Calculations on the reaction Si-CH3 + HBr → Si-Br + CH4 of one molecule with one Si-CH3 bond in hydrogenated amorphous silicon carbon nitride (SiCN:H) with 39 at.% H (model composition Si36N22C28H54) (single site chosen for a low-energy transition state: bond length 1.88 Å, Si under attack with 1 N and 3 C neighbors, departing C with 3 H and 1 Si neighbors and angles to the bond of 106°, 112° and 116°) with transition-state theory on r²SCAN+rVV10 (remark: not checked against measurements; the glass is a bond-switching model; no tunnelling or back reaction) yield a log10 of the prefactor in s⁻¹ (including the zero-point term, 900 °C) of 12.4.